First-principles data

Within DFT-HSE06, CaZrSeO₆ (P312) (cell parameters taken from CaZrTeO₆) is found to have a calculated electronic band gap of 3.56 eV.
Within r²SCAN+D3(BJ), GeO (Pmma) is found to have a calculated electronic band gap of 0.00 eV.